crystal, symmetry, case, functional, remark, result
BiGaPt₂Zr₂, I4̄2d, O substituting for Bi (OBi), r²SCAN with HSE06 band edges, -, number of unpaired electrons in the 0 charge state 1; number of unpaired electrons in the -1 charge state 0.00; number of unpaired electrons in the -2 charge state 1; number of unpaired electrons in the -3 charge state 0.00
AgCu2PSe4, I-42m, Br on Se's site, r²SCAN with HSE06 band edges, further charges may be stable, number of unpaired electrons in the 0 charge state 1; number of unpaired electrons in the -1 charge state 0.00
BiO₃Y₃, C2/m, "Cr substituting for Y (CrY), site 4i at 0.13 0 0.9", r²SCAN with HSE06 band edges, further charges may be stable, number of unpaired electrons in the -1 charge state 4; number of unpaired electrons in the -2 charge state 5
Ba₂O₇Si₂Zn, C2/c, Mn substituting for Zn (MnZn), HSE06, -, (2+/1+) CTL above the VBM 0.46 eV; (2+/1+) CTL below the CBM 5.46 eV; (1+/0) CTL above the VBM 1.84 eV; (1+/0) CTL below the CBM 4.07 eV
As₂PtSi₃, P1, "Pt vacancy (VPt), site 1a at 0 0 0", r²SCAN with HSE06 band edges, -, emission FWHM at 300 K for hole capture in charge state -1 0.26 eV
strontium dioxide, C2/c, "O vacancy (VO), in equilibrium with the phases into which the crystal would decompose", r²SCAN with HSE06 band edges, "further charges may be stable; From another starting structure this defect rearranged the whole cell, so a lower form exists, its energies are upper limits, and its levels may be wrong", defect formation energy at mid-gap 0.43 eV
BeO, -, "B migration by the interstitial mechanism, wurtzite, charge +3", RPA+ on HSE06's orbitals, "r2SCAN's barrier changed by +0.32 eV from the smaller supercell to the larger, so it may not be converged in the cell's size; this method missed its lab check", migration barrier in all three dimensions 1.97 eV
CuInSnSe4, I-4, "(100) surface, ending in Se over half a plane of Se and CuInSn, from the bulk band edges", r²SCAN+rVV10, -, E_vac − E_VBM 5.84 eV
AsBi₂Te, R3̄m, "(101̄4) facet, outermost layer Bi, subsurface AsTe", r²SCAN+rVV10, -, directionally averaged tensile surface stress 0.3 N/m
α-quartz germanium(IV) oxide, -, "migration of the N interstitial, 3+ charge state", RPA+ on HSE06's orbitals, this method missed its lab check, diffusion barrier along [0 0 1] 1.32 eV
BaZn₁₃, Fm3̄c, "(100) facet, outermost layer Ba, subsurface 2 Zn", r²SCAN, -, E_vac − E_F 2.15 eV
Al₃CaPd₂, P6/mmm, "(0001) facet, outermost layer CaPd₆Al₃, subsurface Ca₂Al₆ and, on the other side, outermost layer Ca₂Al₆, subsurface CaPd₆Al₃", r²SCAN, -, mean surface energy γ 1.38 J m-2; isotropic part of the mean tensile surface stress 1.5 N/m
ScPSe3S, P-1, "Br on Se's site, site 2i at 0.41 0.26 0.37", HSE06, -, (1+/0) CTL above the VBM 1.35 eV; (1+/0) CTL below the CBM 0.66 eV; (0/1-) CTL above the VBM 1.41 eV; (0/1-) CTL below the CBM 0.59 eV
Ta₄Zn₃, P6/mmm, "(101̄1) facet, outermost layer a half-occupied layer of Zn, subsurface Ta", r²SCAN, -, surface energy per unit area 2.63 J m-2
Ag₂GeInSr, Imm2, "(011) facet, outermost layer Ag, subsurface Ag and Ge", r²SCAN, -, E_vac − E_F 4.01 eV
BrHK₂O, P2₁/m, "Cl substituting for O (ClO), in the growth that favours it most", r²SCAN with HSE06 band edges, -, formation energy E_f of the defect with charge +1 for a Fermi level at the top of the valence band 0.26 eV; formation energy E_f of the defect with charge 0 for a Fermi level at the top of the valence band 3.66 eV; formation energy E_f of the defect with charge -1 for a Fermi level at the top of the valence band 7.36 eV
Fe₄O₉P₂, P2₁/c, "(001) facet, outermost layer O, subsurface a half-occupied layer of Fe₂O₆ and FeP", r²SCAN+U, -, surface energy per unit area 0.73 J m-2
bismuth(V) fluoride, I4/m, Sb substituting for Bi (SbBi), r²SCAN+rVV10 with HSE06 band edges, -, luminescence band width at 300 K for capture of an electron by the defect with charge +1 0.79 eV
YLuO3, Ia-3, random alloy, HSE06, -, calculated energy gap including spin-orbit interaction 5.31 eV; calculated minimum direct band gap 5.51 eV; calculated E_g bowing factor 0.18 eV; band gap bowing with SOC 0.47 eV
C14 TiCr2, P63/mmc, "(10-11) surface, ending in TiCr over Ti", r²SCAN, -, E_vac − E_F 3.54 eV
LiRuF6, R-3, "(01-12) surface, ending in F over 2 F", r²SCAN, -, outward relaxation of surface F atoms relative to the slab center 0.07 Å
rhombohedral germanium(II) telluride, -, "F in an interstitial position (Fᵢ), in the growth that favours it most", r²SCAN+rVV10 with HSE06 band edges, further charges may be stable, defect formation energy at mid-gap 1.05 eV
NiMn0.5Rh0.5F6, R-3, random alloy, r²SCAN+U, -, E_form -2.21 eV/atom
B6P, R-3m, "N on P's site, in the growth that favours it most", r²SCAN with HSE06 band edges, -, formation energy E_f of the defect with charge 0 for a Fermi level at the top of the valence band 1.93 eV; formation energy E_f of the defect with charge -1 for a Fermi level at the top of the valence band 4.08 eV; formation energy E_f of the defect with charge -2 for a Fermi level at the top of the valence band 7.23 eV